Calculated properties

trigonal Mo2Co2NiSi4 [P3m1, No. 156] (under biaxial strain of +3% in the (0001) plane, other dimensions fixed) was studied in DFT (PBE) (remark: doubtful: the k-mesh, or the interpolation on it, may be too coarse), where its DOS near E_F (about ±0.2 eV) equals 0.635 states/eV per atom.

Within DFT (PBE), tetragonal SrPbGe2O6 [P4/mmm, No. 123] (+0.75% uniaxial deformation along [001]) is found to have a DOS near E_F (about ±0.2 eV) of 0.011 states/eV per atom.

Within DFT (PBEsol), a sheet of HfPtS2Te2 (+3% uniaxial strain in its plane, at right angles to a shortest lattice vector) (remark: doubtful) is found to have a DOS near E_F (about ±0.2 eV) of 0.233 states/eV per atom.

tetragonal IrNiCu4Ga4 [P4mm, No. 99] was studied in DFT (PBE) (remark: doubtful: the k-mesh, or the interpolation on it, may be too coarse), where its DOS near E_F (about ±0.2 eV) equals 0.417 states/eV per atom.

Within WC, beta-LiPb [Pm-3m] is found to have a DOS near E_F (about ±0.2 eV) of 0.357 states/eV per atom and an avg. Fermi velocity v_F of 13.57 10⁵ m/s.

Within r2SCAN meta-GGA, rhombohedral ZrHfSiN [R3m, No. 160] is found to have a DOS near E_F (about ±0.2 eV) of 0.412 states/eV per atom and an avg. Fermi velocity v_F of 6.147 10⁵ m/s.

cubic NaMoN3 [Pm-3m, No. 221] was studied in r²SCAN+rVV10 (remark: doubtful), where its DOS near E_F (about ±0.2 eV) equals 0.564 states/eV per atom.

tetragonal ZrMoS5 [I4mm, No. 107] (under 6 GPa) was studied in DFT (PBEsol), where its DOS near E_F (about ±0.2 eV) equals 0.453 states/eV per atom.